DFT results

- monoclinic PdTe2Se3 (Pm, no. 6): PET-OMAD-S (machine-learned potential) (remark: doubtful: the cell and its end members may not have kept one structure) energy of mixing from PdTe5 and PdSe5 in the P2/m structure -27.63 meV/atom